Computed values

crystal & case & theory & remark & result \\
\hline
chlorinated α-Al$_{2}$O$_{3}$(0001) with surface densities of 5.1 nm⁻² terminal Cl and 5.1 nm⁻² bridging OH & reaction O-H* + Zr(NMe2)4 → O-Zr(NMe2)3* + HNMe2 (first ligand exchange), 1.37 nm² surface cell & transition-state theory on RPBE//r2SCAN+rVV10 & r2SCAN+rVV10 missed its lab check on barriers; a higher saddle may lie on the way; a lower path may exist & log10 of the rate coefficient in s⁻¹ for the barrier crossing out of an intermediate at 100 °C -54.7; log10 of the rate coefficient in s⁻¹ for the barrier crossing out of an intermediate at 200 °C -40.4; log10 of the rate coefficient in s⁻¹ for the barrier crossing out of an intermediate at 300 °C -31.1; log10 of the rate coefficient in s⁻¹ for the barrier crossing out of an intermediate at 400 °C -24.6 \\
interfacial N dangling bond backed by two Si and one Ga, with F added, in Si$_{3}$N$_{4}$ on the polar faces of Al$_{0.25}$Ga$_{0.75}$N & within amorphous Si$_{3}$N$_{4}$, 1.1 Å from interface 1 (Al$_{0.25}$Ga$_{0.75}$N (0001), metal face, against Si$_{3}$N$_{4}$) & r2SCAN meta-GGA & one site in one model; a lower structure may be missing; the passivant doesn't stay bonded at the defect; the defect moves or rebonds away from this site; the same calculation in HSE06 missed its lab check & trap energy E$_{T}$ − E$_{V}$ for the -1/-2 transition, with respect to the Al$_{0.25}$Ga$_{0.75}$N valence band 1.98 eV \\
adsorbed CH$_{2}$OH on Ru(0001) bearing 0.6 preadsorbed 4-isopropyltoluene (p-cymene) molecules per nm² & 1.59 nm² cell, cymene: p-cymene & RPBE//rev-vdW-DF2 & the same calculation in rev-vdW-DF2 missed its lab check on clean surfaces; the clean surface's cell may differ in width & adsorption energy relative to that on the clean surface (positive = destabilized) 0.08 eV \\
pristine GaAs(110) & C atom (bonded to 3 H and C; one of 2 alike) of intact adsorbed iPrOH, 0.74 nm⁻² coverage & HSE06 ΔSCF on r2SCAN+rVV10 geometries & not checked against measurements & C 1s core-level shift (CLS) relative to C bonded to 3 H and C in gas-phase iPrOH, averaged over 2 such atoms -0.42 eV \\